Computed values

1. K2NiAs2 (Cmcm): DFT-r2SCAN magnetization M 0.00 μ_B/atom
2. Al5Ge (Cmmm): DFT-PBEsol bulk elastic modulus 78 GPa
3. D019 Ti3In (P6_3/mmc, hexagonal): r2SCAN+rVV10 bulk elastic modulus 119 GPa
4. ZnTi6N4 (Cmcm, orthorhombic), interstitial P: DFT-r2SCAN (remark: with one N atom pushed out of its site, with the framework broken) interstitial phosphorus binding energy -2.08 eV
5. MnFeSi2 (Immm, orthorhombic): DFT-r2SCAN ΔH_f -0.23 eV/atom
6. RbAlI3 (P2_1/c, monoclinic): r2SCAN+rVV10 modulus of elasticity in shear 4 GPa, modulus of elasticity in tension 11 GPa
7. Hf24InSi15 (1 0 1) surface (Imm2, orthorhombic): DFT-r2SCAN surface energy per unit area 2.18 J/m²
8. RbAgHfTe3 (P2_1/m, monoclinic), neutral missing Ag atom, Ag-rich conditions: r2SCAN+rVV10 defect formation enthalpy ΔH_f 0.60 eV